transition-state theory on r2SCAN+rVV10 with PBEsol's prefactor run on isolated Pt adatom at a close-packed step edge of V(110) (remark: this method missed its lab check on barriers) finished: rate constant k(25 °C) per path for descent of the step by hopping = 2.2e-13 s⁻¹, rate constant k(100 °C) per path for descent of the step by hopping = 2.2e-08 s⁻¹, rate constant k(250 °C) per path for descent of the step by hopping = 0.010 s⁻¹, rate constant k(400 °C) per path for descent of the step by hopping = 15 s⁻¹
transition-state theory on r2SCAN+rVV10 run on isolated Nb adatom at a close-packed step edge of Mo(110) (remark: this method missed its lab check on barriers; the slab's magnetism may be an artefact) finished: rate constant k(25 °C) per path for descent of the step by hopping = 1e-14 s⁻¹, rate constant k(100 °C) per path for descent of the step by hopping = 2.1e-09 s⁻¹, rate constant k(250 °C) per path for descent of the step by hopping = 0.0024 s⁻¹, rate constant k(400 °C) per path for descent of the step by hopping = 5.4 s⁻¹
transition-state theory on PBEsol run on adsorbed Zn monomer at a type-B step (triangular microfacet) on Ru(0001) (remark: the same calculation in r2SCAN+rVV10 missed its lab check on barriers) finished: rate constant k(25 °C) per path for descent of the step by hopping = 36000 s⁻¹, rate constant k(100 °C) per path for descent of the step by hopping = 1.4e+06 s⁻¹, rate constant k(250 °C) per path for descent of the step by hopping = 8.6e+07 s⁻¹, rate constant k(400 °C) per path for descent of the step by hopping = 8.6e+08 s⁻¹
transition-state theory on r2SCAN+rVV10 with PBEsol's prefactor run on isolated Bi adatom at a close-packed step edge of Rh(100) (remark: this method missed its lab check on barriers; the program warned about an electronic state; the slab's magnetism may be an artefact) finished: rate constant k(25 °C) per path for descent of the step by hopping = 8.3e-11 s⁻¹, rate constant k(100 °C) per path for descent of the step by hopping = 2.6e-06 s⁻¹, rate constant k(250 °C) per path for descent of the step by hopping = 0.34 s⁻¹, rate constant k(400 °C) per path for descent of the step by hopping = 230 s⁻¹
transition-state theory on r2SCAN+rVV10 with PBEsol's prefactor run on a single Mn adatom at a B step (with a triangular microfacet) of Pd(111) (remark: this method missed its lab check on barriers; the slab's magnetism may be an artefact) finished: rate constant k(25 °C) per path for descent of the step by hopping = 33 s⁻¹, rate constant k(100 °C) per path for descent of the step by hopping = 5100 s⁻¹, rate constant k(250 °C) per path for descent of the step by hopping = 1.6e+06 s⁻¹, rate constant k(400 °C) per path for descent of the step by hopping = 3.9e+07 s⁻¹
transition-state theory on PBEsol with r2SCAN+rVV10's prefactor run on a single Al adatom at a B step (with a triangular microfacet) of Ag(111) (remark: the same calculation in r2SCAN+rVV10 missed its lab check on barriers; the adatom is metastable, as it's lower once it enters or rearranges the surface) finished: rate constant k(25 °C) per path for descent of the step by hopping = 54000 s⁻¹, rate constant k(100 °C) per path for descent of the step by hopping = 2e+06 s⁻¹, rate constant k(250 °C) per path for descent of the step by hopping = 1.2e+08 s⁻¹, rate constant k(400 °C) per path for descent of the step by hopping = 1.2e+09 s⁻¹
transition-state theory on PBEsol run on adsorbed In monomer at a type-B step (triangular microfacet) on Hf(0001) (remark: the same calculation in r2SCAN+rVV10 missed its lab check on barriers) finished: rate constant k(25 °C) per path for descent of the step by hopping = 0.036 s⁻¹, rate constant k(100 °C) per path for descent of the step by hopping = 20 s⁻¹, rate constant k(250 °C) per path for descent of the step by hopping = 27000 s⁻¹, rate constant k(400 °C) per path for descent of the step by hopping = 1.5e+06 s⁻¹
transition-state theory on RPBE with r2SCAN+rVV10's prefactor run on isolated In adatom at a close-packed step edge of Pt(100) (remark: the same calculation in r2SCAN+rVV10 missed its lab check on barriers) finished: rate constant k(25 °C) per path for descent of the step by hopping = 44000 s⁻¹, rate constant k(100 °C) per path for descent of the step by hopping = 1.7e+06 s⁻¹, rate constant k(250 °C) per path for descent of the step by hopping = 1.1e+08 s⁻¹, rate constant k(400 °C) per path for descent of the step by hopping = 1.1e+09 s⁻¹
transition-state theory on PBEsol with r2SCAN+rVV10's prefactor run on a single Zn adatom at an A step (with a square microfacet) of Au(111) (remark: the same calculation in r2SCAN+rVV10 missed its lab check on barriers) finished: rate constant k(25 °C) per path for descent of the step by hopping = 1.5e+09 s⁻¹, rate constant k(100 °C) per path for descent of the step by hopping = 6.8e+09 s⁻¹, rate constant k(250 °C) per path for descent of the step by hopping = 3.7e+10 s⁻¹, rate constant k(400 °C) per path for descent of the step by hopping = 9.5e+10 s⁻¹